DFT results

| formula | system | method | remark | result |
|---|---|---|---|---|
| amorphous Ga-Zn-O with Ga:Zn = 1:5 | Zn atom (bonded to 4 O at 1.90 to 2.07 Å) (the higher in coupling of 2 such), quenched, defect-free, sample ID 3 | r2SCAN with semicore states | such values missed their lab check; a learned potential made the glass | ⁶⁷Zn quadrupolar coupling constant C_Q 28.3 MHz |
| amorphous Ga-Zn-O with Ga:Zn = 2:1 | Zn atom (neighbours O at 1.87, 1.92 and 1.93 Å; nearest metal Ga at 3.01 Å; 2.61 Å from the defect) at an O vacancy (charge +2; the missing O was bonded to 2 Ga and 1 Zn; nearest metals Zn at 2.6 Å, Zn at 3.0 Å, Ga at 3.1 Å, Ga at 3.2 Å and Ga at 3.6 Å) | HSE06 on r2SCAN geometries | such values missed their lab check; a learned potential made the glass | ⁶⁷Zn quadrupolar coupling constant C_Q 53.5 MHz; EFG asymmetry parameter η 0.18 |
| amorphous In-Zn-O with In:Zn = 1:2 | Zn atom (bonded to 4 O; 2.50 Å from the defect) at interstitial H (charge +1; as a hydroxyl; nearest metals Zn at 2.3 Å, Zn at 2.5 Å, In at 2.7 Å, In at 2.7 Å and In at 2.7 Å) | HSE06 on r2SCAN geometries | such values missed their lab check; a learned potential made the glass | ⁶⁷Zn quadrupolar coupling constant C_Q -11.1 MHz |
| amorphous In-Zn-O with In:Zn = 1:5 | Zn atom (bonded to 4 O; 3.45 Å from the defect) at an O vacancy holding two H (charge +2; as one H on metal and a hydroxyl; the missing O was bonded to 4 Zn; nearest metals Zn at 1.9 Å, Zn at 2.0 Å, Zn at 2.2 Å, Zn at 2.4 Å and Zn at 2.7 Å) | LAK on r2SCAN geometries | such values missed their lab check; a learned potential made the glass; the sign means little, as η is near 1 | ⁶⁷Zn quadrupolar coupling constant C_Q 22.2 MHz |
| amorphous Ga-Zn-O with Ga:Zn = 1:2 | Zn atom (bonded to 4 O; 3.54 Å from the defect) at interstitial H (charge -1; as a hydroxyl; nearest metals Ga at 2.5 Å, Zn at 2.6 Å, Zn at 2.7 Å, Zn at 2.8 Å and Ga at 2.8 Å) | HSE06 on r2SCAN geometries | such values missed their lab check; a learned potential made the glass; metals trap two of the electrons, and in HSE06 such forms are almost never as stable as charge +1; the sign means little, as η is near 1 | ⁶⁷Zn quadrupolar coupling constant C_Q -18.6 MHz |
| amorphous Ga-Zn-O with Ga:Zn = 1:1 | Zn atom (bonded to 4 O; 3.78 Å from the defect) at an O vacancy (charge +2; the missing O was bonded to 3 Ga; nearest metals Ga at 1.8 Å, Ga at 2.2 Å, Ga at 2.5 Å, Zn at 2.9 Å and Zn at 3.8 Å) | DFT (r2SCAN) | such values missed their lab check; a learned potential made the glass; includes a lasting rearrangement of the glass | ⁶⁷Zn quadrupolar coupling constant C_Q 20.1 MHz; EFG asymmetry parameter η 0.69 |
| amorphous In-Zn oxide (In:Zn = 1:3) | Zn atom (bonded to 4 O at 1.90 to 2.07 Å), defect-free, quenched sample 6 | r2SCAN with semicore states | such values missed their lab check; a learned potential made the glass | ⁶⁷Zn quadrupolar coupling constant C_Q -26.6 MHz |
| amorphous oxide with a metal composition of In:Ga:Zn = 2:1:3 | Zn atom (bonded to 5 O; 3.90 Å from the defect) at an O vacancy holding two H (charge 0; as two H on metals; the missing O was bonded to 3 In and 1 Zn; nearest metals In at 2.0 Å, Zn at 2.3 Å, In at 2.5 Å, In at 2.5 Å and Zn at 2.6 Å) | HSE06 on r2SCAN geometries | such values missed their lab check; a learned potential made the glass | ⁶⁷Zn quadrupolar coupling constant C_Q -7.0 MHz |
| amorphous oxide with a metal composition of In:Ga:Zn = 1:1:4 | Zn atom (bonded to 4 O; 3.72 Å from the defect) at interstitial H (charge -1; as a hydroxyl; nearest metals Zn at 2.3 Å, Zn at 2.7 Å, Zn at 2.7 Å, Ga at 2.8 Å and In at 2.8 Å) | HSE06 on r2SCAN geometries | such values missed their lab check; a learned potential made the glass; metals trap two of the electrons, and in HSE06 such forms are almost never as stable as charge +1; includes a lasting rearrangement of the glass | ⁶⁷Zn quadrupolar coupling constant C_Q -24.6 MHz |
| amorphous oxide with a metal composition of In:Ga:Zn = 1:3:6 | Zn atom (bonded to 5 O; 3.70 Å from the defect) at interstitial H (charge -1; as H on metal; nearest metals Zn at 1.6 Å, In at 2.2 Å, Zn at 2.6 Å, Ga at 2.7 Å and Ga at 3.1 Å) | DFT (r2SCAN) | such values missed their lab check; a learned potential made the glass; usually not the lowest form at this charge; includes a lasting rearrangement of the glass | ⁶⁷Zn quadrupolar coupling constant C_Q 12.7 MHz; EFG asymmetry parameter η 0.28 |
| amorphous In-Zn-O with In:Zn = 1:1 | Zn atom (bonded to 4 O at 1.88 to 1.97 Å), quenched, defect-free, sample ID 7 | LAK on r2SCAN geometries | such values missed their lab check; a learned potential made the glass | ⁶⁷Zn quadrupolar coupling constant C_Q 21.8 MHz |